Calculated properties

At the Boltzmann equation in r²SCAN+rVV10, with Se's mass set to 300 level, Ga1 Se2 Te3 Y6 in C2/m, monoclinic (temperature: 300, mass of: Se, mass: 300.0) (remark: without scattering by electrons; metallic, and in good metals electrons carry most of the heat; the lattice part leaves out scattering by electrons, so may be too high) shows a b-axis lattice thermal conductivity at 300 K (BTE, r2SCAN) with the atomic mass of one element changed of 6.08 W/m-K and a c-axis lattice thermal conductivity at 300 K from the Boltzmann transport equation in r2SCAN with the atomic mass of one element altered of 7.22 W/m-K.